Formula	Symmetry	Case	Functional	Remark	Result
zinc-blende InP	F-43m, cubic	substitutional Ga impurity at the In site (Ga_In)	DD-RSH-CAM	-	d_min(Ga–P), q = 0 2.41 Å; Ga dopant offset from the lattice site at q = 0 0.01 Å
wurtzite-type CoO(0001) surface with a bridging OH coverage of 5.7 nm⁻² (model of the native oxide of Co)	-	HfCl4 adsorbed on a full inhibitor layer of butanethiol (bound by BuSH + OH* → C4H9S* + H2O; 5.7 per nm²), 1.40 nm² cell	rev-vdW-DF2//r2SCAN+rVV10	not checked against measurements; this method nearly closes the oxide's gap	energy of molecular adsorption, with negative values meaning bound -0.28 eV
tantalum nitride (TaN)	P-6m2, hexagonal	-	PBEsol on rescaled r2SCAN geometries	-	bulk electronic density of states at EF 0.0345 states/(eV atom)
gallium zinc oxide (amorphous, 1 Ga per 5 Zn)	-	H atom (neighbours Zn at 1.68 Å (which has 3 O), Ga at 1.77 Å (3 O); nearest O at 2.54 and 2.74 Å) at an O vacancy holding one H (charge 0; as H on metal; the missing O was bonded to 1 Ga and 3 Zn; nearest metals Ga at 1.6 Å, Zn at 2.0 Å, Zn at 2.1 Å, Zn at 2.8 Å and Ga at 3.2 Å)	DFT (r2SCAN)	not checked against measurements; a learned potential made the glass; this form is never the stable one in HSE06	¹H Fermi contact hyperfine coupling 219 MHz; ¹H HFCC (smallest-magnitude principal component) 214 MHz; principal ¹H hyperfine coupling constant of intermediate magnitude 215 MHz; largest-magnitude principal value of the ¹H hyperfine tensor 229 MHz
amorphous phase of InGaZnO4 (3 K/ps quench)	-	Zn atom (bonded to 4 O at 1.95 to 2.08 Å), defect-free, quenched sample 8	DFT (r2SCAN)	such values missed their lab check; a learned potential made the glass	electric quadrupole interaction constant C_Q(⁶⁷Zn) -15.7 MHz; η (EFG) 0.53
rutile TiO2 with 2 Al_Ti and 1 V_O per 16-f.u. cell	-	lowest arrangement found, (110) film clamped to the lattice of MoO2, space group P1	DFT-LDA	not checked against measurements; the rutile cell can't hold a distortion that may lower it; for one orientation of the dopants	E(strained) − E(stress-free) 175.5 meV per formula unit; average in-plane stress σ_avg (> 0 for tension) -3.1 GPa; in-plane strain imposed via the basal lattice parameter (positive = tensile) 6.13 %; strain applied to the film plane via the c lattice parameter (tension positive) -5.30 %
aqueous cleavage of the Si-O bond of Si(OH)2(O⁻)-OSiH3 (a cluster model of SiO2 in an alkali) by water	-	3 further explicit waters, in pure water, associative path	LC-ωPBE-D3(BJ)/SMD//B3LYP-D4	this method missed its lab check	G(reactant complex) − G(separated reactants) at 25 °C -19.0 kJ mol⁻¹; Gibbs energy of activation Δ‡G for TS1 measured from the isolated reactants (formation of the Si-O bond, 25 °C) 38.1 kJ mol⁻¹; G_rel of the intermediate (adduct, 25 °C, separated reactants as reference) 6.8 kJ mol⁻¹; ΔG‡(TS2) with respect to the separated reactants for Si–O bond scission at 25 °C 29.2 kJ mol⁻¹; Gibbs free energy change from the separated reactants to the product complex at 25 °C -13.9 kJ mol⁻¹
tetragonal P42/nmc Hf0.5Zr0.5O2 with N occupying 9.38% of anion sites and compensating V_O on 4.69% of O sites	-	stress-free, one quasi-random Hf16Zr16O55N6 cell	HSE06 on r2SCAN+rVV10 geometries	not checked against measurements	calculated band gap Eg (counting any defect levels) 4.89 eV